Calculated properties

crystal; case; method; remark; result
Sc2O3 in the amorphous state; one Kr atom, at one cell's lowest site, centred 0.8 Å from the nearest atom of the undisturbed glass, closest contact Kr to O 2.69 Å, at rest; r2SCAN+rVV10; "a learned potential made the glass; bonds of the glass change"; "Bader charge of Kr -0.01 e; largest displacement of an atom of the glass 1.89 Å; strain energy of the glass 1.33 eV; strain energy that stays once the gas is removed 0.20 eV"
GeS2 in the amorphous state; one Kr atom, at one cell's lowest site, centred 2.97 Å from the nearest atom of the undisturbed glass, closest contact Kr to S 3.50 Å, at rest; r2SCAN+rVV10; a learned potential made the glass; "Bader charge of Kr -0.01 e; largest displacement of an atom of the glass 0.60 Å; strain energy of the glass 0.13 eV"
ZrSiO4 in the amorphous state; one Kr atom, at one cell's lowest site, centred 2.76 Å from the nearest atom of the undisturbed glass, closest contact Kr to O 3.09 Å, at rest; r2SCAN+rVV10; "a learned potential made the glass; bonds of the glass change"; "Bader charge of Kr 0.01 e; largest displacement of an atom of the glass 0.99 Å; strain energy of the glass 0.17 eV; strain energy that stays once the gas is removed 0.05 eV"
amorphous Y2Si2O7; one Kr atom, at one cell's lowest site, centred 2.43 Å from the nearest atom of the undisturbed glass, closest contact Kr to O 2.86 Å, at rest; r2SCAN+rVV10; "a learned potential made the glass; bonds of the glass change"; "Bader charge of Kr 0.00 e; largest displacement of an atom of the glass 0.49 Å; strain energy of the glass 0.31 eV"
GeSe2 in the amorphous state; one Kr atom, at one cell's bottleneck, centred 2 Å from the nearest atom of the undisturbed glass, closest contact Kr to Se 3.25 Å, at the transition state; r2SCAN+rVV10; "a learned potential made the glass; one of the path's saddles is unconfirmed, so the barrier may be too low"; "Bader charge of Kr -0.02 e; largest displacement of an atom of the glass 1.27 Å; strain energy of the glass 0.73 eV"